Calculated properties

clean Co(0001) compared with amorphous SiO2 with an OH density of 4.1 nm⁻², initial uptake of bis(cyclopentadienyl)cobalt with no inhibitor, 10 Pa precursor partial pressure / transition-state theory on rev-vdW-DF2//r²SCAN+rVV10 (no better than guessing on published processes) (remark: this method missed its lab check on sticking probabilities; first steps on ideal surfaces, not a film's selectivity; one patch of a glass that a learned potential made; the slab has a lower form; this approach missed its lab check on selectivity; uptake on Co(0001) may be too high) / log10 uptake rate on Co(0001) minus log10 uptake rate on SiO2 at 150 °C: 11.5 / log10 uptake rate on Co(0001) minus log10 uptake rate on SiO2 at 250 °C: 9.1 / log10 uptake rate on Co(0001) minus log10 uptake rate on SiO2 at 350 °C: 7.5